r²SCAN+rVV10 run on Ca4PbBiF in Cmcm finished: Vzz at the F nucleus = -1.17 ×10²¹ V/m², asymmetry parameter of the electric field gradient at F = 0.09
DFT-r2SCAN run on GaSm4SbS9 in Aea2 finished: Vzz at the Ga nucleus = -1.94 ×10²¹ V/m², asymmetry parameter of the electric field gradient at Ga = 0.72, magnitude of the Ga quadrupole coupling constant = 8.02 MHz, highest Ga NQR frequency = 4.35 MHz, Vzz at the Sb nucleus = -25.9 ×10²¹ V/m², asymmetry parameter of the electric field gradient at Sb = 0.67
r²SCAN+rVV10 run on C8H16N2S4 in P21/c finished: Vzz at the N nucleus = -7.92 ×10²¹ V/m², asymmetry parameter of the electric field gradient at N = 0.02, magnitude of the N quadrupole coupling constant = 3.92 MHz, highest N NQR frequency = 2.96 MHz
DFT-r2SCAN run on ScTiN2 in P4/mmm finished: Vzz at the Sc nucleus = 0.04 ×10²¹ V/m², asymmetry parameter of the electric field gradient at Sc = 0.00, magnitude of the Sc quadrupole coupling constant = 0.233 MHz, highest Sc NQR frequency = 0.050 MHz, Vzz at the Ti nucleus = -0.62 ×10²¹ V/m², asymmetry parameter of the electric field gradient at Ti = 0.00
r²SCAN+rVV10 run on Tl2RbBSe3 in P21/m finished: Vzz at the Rb nucleus = -1.78 ×10²¹ V/m², asymmetry parameter of the electric field gradient at Rb = 0.96, magnitude of the Rb quadrupole coupling constant = 5.76 MHz, highest Rb NQR frequency = 3.29 MHz, Vzz at the Tl nucleus = 10.3 ×10²¹ V/m², asymmetry parameter of the electric field gradient at Tl = 0.93
DFT-r2SCAN run on Co5LiS8 in F-43m finished: Vzz at the Li nucleus = 0.00 ×10²¹ V/m²
r²SCAN+rVV10 run on VKCsS3 in C2/m finished: Vzz at the Cs nucleus = 1.81 ×10²¹ V/m², asymmetry parameter of the electric field gradient at Cs = 0.31, magnitude of the Cs quadrupole coupling constant = 0.150 MHz, highest Cs NQR frequency = 0.032 MHz, Vzz at the K nucleus = -0.94 ×10²¹ V/m², asymmetry parameter of the electric field gradient at K = 0.24
r²SCAN+rVV10 run on PaNaKTe3 in P21/m finished: Vzz at the K nucleus = -0.89 ×10²¹ V/m², asymmetry parameter of the electric field gradient at K = 0.52, magnitude of the K quadrupole coupling constant = 1.29 MHz, highest K NQR frequency = 0.676 MHz, Vzz at the Na nucleus = -0.086 ×10²¹ V/m², asymmetry parameter of the electric field gradient at Na = 0.73